Computed values

| Formula | System | Functional | Remark | Result |
|---|---|---|---|---|
| Si(111) covered with hydrogen except at the reacting site | band of the Si-Si stretch of SiH3 bonded to Si (mixed with the motion of the slab's own bonds; 2 modes per cell) at the reacting site after the step Si2H6(g) → SiH3* + SiH3* (at two neighbouring top atoms (bare Si and bare Si)), lateral cell size 1.2 nm² | rev-vdW-DF2 | not checked against measurements; the product may have lower forms | IR band intensity per simulation cell (electric field along the surface normal) 0.1 km/mol |
| amorphous SiO$_2$ surface carrying 4.1 × 10¹⁴ OH/cm² | band of the antisymmetric Si-O stretch of O bonded to C and Si (mixed with the skeletal bend at Si bonded to C and three O; O-C stretch of CH3 bonded to O; one mode per cell) at the reacting site after the step O-H* + Si(nPr)(OMe)3 → O-Si(nPr)(OMe)2* + MeOH, lateral cell size 1.5 nm² | PBEsol | not checked against measurements; one small patch, and a learned potential made the glass; another conformer than in r2SCAN+rVV10; the product may have lower forms | IR band intensity per simulation cell (electric field along the surface normal) 1.5 km/mol |
| amorphous InGaZnO$_4$ surface carrying 6.9 × 10¹⁴ OH/cm² | band of the symmetric Si-Cl stretch of Cl bonded to Si (mixed with the skeletal bend at Si bonded to two Cl, O and Si; Si-Si stretch of Si bonded to three Cl and Si; the 3rd highest in wavenumber of 3 such; one mode per cell) at the reacting site after the step O-H* + Si2Cl6 → O-Si(SiCl3)Cl2* + HCl (SiCl3 = trichlorosilyl), lateral cell size 1.2 nm² | PBEsol | not checked against measurements; one small patch, and a learned potential made the glass; the product may have lower forms; rough, from few k-points | sum of the two in-plane components of the infrared intensity per cell 1.3 km/mol |
| a-Si$_3$N$_4$ surface model with NH$_2$ and NH terminations (areal densities of 4.3 and 4.3 nm⁻², respectively) | band of the wag of NH2 bonded to Si (mixed with the rock of CH3 bonded to Si; the lower in wavenumber of 2 such; one mode per cell) at the reacting site after the step N-H* + SiMe3(NMe2) → N-SiMe3* + HNMe2, lateral cell size 1.2 nm² | rev-vdW-DF2 | not checked against measurements; one small patch, and a learned potential made the glass; the product may have lower forms; less sure, as it couples to atoms that were held | IR band intensity per simulation cell (electric field along the surface normal) 29 km/mol |
| bare Ru(0001) surface | band of the rock of CH2 bonded to C and two Ru (mixed with the twist of CH2 bonded to C and two Ru; wag of CH2 bonded to C and two Ru; the 2nd highest in wavenumber of 3 such; one mode per cell) at the reacting site after the step Et* → CH2=CH2* + H* (earlier: Et is adsorbed alone), lateral cell size 1.0 nm² | r2SCAN+rVV10 | not checked against measurements; the product may have lower forms | IR band intensity per simulation cell (electric field along the surface normal) 0.0 km/mol |